Calculated properties

Compound & Symmetry & Functional & Distance to the next valence band [eV] \\
\hline
Tl2TiSb2Se6 & #12 & r2SCAN+rVV10 & 0.74 \\
HgSb4Se7 & #164 & r2SCAN+rVV10 & 0.29 \\
In2Se2S & I41md & r2SCAN+rVV10 & 0.00 \\
Fr4H3F & #221 & r2SCAN+rVV10 & 0.00 \\
Li4HgAs2 & #166 & r2SCAN meta-GGA & 0.00 \\
PbHgCl4 & #15 & r2SCAN+rVV10 & 0.09 \\
C22H16Cd2N6O8 & #2 & r2SCAN+rVV10 & 0.75 \\
AcScTeO6 & #149 & r2SCAN meta-GGA & 0.12 \\